{"formula": "CaAlSn2", "sg": "I4/mmm", "xc": "DFT-r2SCAN", "reflectivity for light of wavelength 450 nm [%]": 58, "reflectivity for light of wavelength 550 nm [%]": 52, "reflectivity for light of wavelength 633 nm [%]": 51, "reflectivity for light of wavelength 650 nm [%]": 51}
{"formula": "Ag2BiCl6", "sg": "P42/mnm", "xc": "DFT-HSE06", "calculated spin-resolved band gap (one channel) [eV]": 4.23}
{"formula": "Ca6Al2Bi", "sg": "Immm", "xc": "DFT-r2SCAN", "average Bader charge of Ca [e]": 1.14, "average Bader charge of Al [e]": -2.15, "average Bader charge of Bi [e]": -2.20}
{"formula": "C15H8F3NO2", "sg": "Cc", "xc": "r2SCAN+SOC", "valence-band spin splitting [meV]": 0.00, "SOC-induced conduction-band spin splitting [meV]": 0.00}
{"formula": "C12H14N4O5", "sg": "P-1", "xc": "r2SCAN+rVV10", "valence-band separation Ev1 − Ev2 [eV]": 0.00}
{"formula": "BaNiCo2F8", "sg": "P-1", "xc": "r2SCAN+U", "per-atom electron population of the occupied F(2p) states": 5.8, "occupied F 2p band center relative to the valence band maximum [eV]": -3.59}
{"formula": "CaHfAu4", "sg": "P4/mmm", "xc": "DFT-r2SCAN", "CIELAB lightness L*": 70, "CIELAB a*": 9, "b* coordinate in CIELAB colour space": -4, "CIE 1976 a,b chroma": 10}
{"formula": "CsBiVCl6", "sg": "P312", "xc": "r2SCAN+U+rVV10 shifted to the HSE06 gap", "n(0)": 1.79, "electronic contribution to the dielectric constant": 3.21, "refractive index at a wavelength of 589 nm": 1.84, "static electronic birefringence": 0.040, "Δn at 589 nm": 0.050, "Abbe no.": 22}
{"formula": "BaZnInSn2", "sg": "I-4m2", "xc": "DFT-r2SCAN", "Im ε_inter at ħω = 0.5 eV": 32, "Im ε_inter at ħω = 0.75 eV": 37, "Im ε_inter at ħω = 1 eV": 31, "Im ε_inter at ħω = 1.25 eV": 27, "Im ε_inter at ħω = 1.5 eV": 26, "Im ε_inter at ħω = 2 eV": 31}
{"formula": "AgAu4Ga", "sg": "Imma", "xc": "DFT-r2SCAN", "Re εr at 633 nm wavelength": -18, "imaginary permittivity ε″ at 633 nm": 8.3}
{"formula": "C16H28Cl2F6P2Pd", "sg": "P-1", "xc": "r2SCAN+rVV10", "shortest C–H bond length [Å]": 1.09, "shortest C–F bond length [Å]": 1.31, "nearest-neighbour spacing d(C–C) [Å]": 1.33, "shortest C–P bond length [Å]": 1.81, "shortest Pd–Cl bond length [Å]": 2.31}
{"formula": "Sc3Rh2PdSn3", "sg": "P-62m", "xc": "DFT-r2SCAN", "E_form [eV atom⁻¹]": -0.89}